Calculated properties

Within MACE-MPA-0 (machine-learned potential), Ge1 O4 Si1 [Pmn2_1, #31] (biaxial ε∥ = +2.4%, (001) plane) is found to have an energy relative to the unstrained structure of 14.67 meV atom⁻¹ and an average in-plane normal stress (+ tensile, − compressive) of 10.85 GPa.

RuNiAl2 [P4/mmm] (+2.4% uniaxial strain along [001]) was studied in PBE (remark: doubtful: it includes the strain energy of another functional's geometry), where its energy relative to the unstrained structure equals -2.272 meV atom⁻¹.

Within EAM (force field), MgPb [Pmma] (+1% uniaxial strain along [010]) (remark: doubtful: it relaxed to a cell whose proportions differ from the given one's by over 8%) is found to have an energy relative to the unstrained structure of 0.266 meV atom⁻¹ and a uniaxial stress σ (positive in tension) of 0.325 GPa.

Cd3 Pd3 Sb2 [Pm, #6] (biaxial ε∥ = +1%, (010) plane) was studied in PET-OMat-S (machine-learned potential), where its energy relative to the unstrained structure equals 0.914 meV atom⁻¹ and its average in-plane normal stress (+ tensile, − compressive) equals 0.657 GPa.